- NaCsGeF6 (space group F-43m): PBEsol (remark: doubtful) hole mass (harmonic mean over directions) 8.359 m_e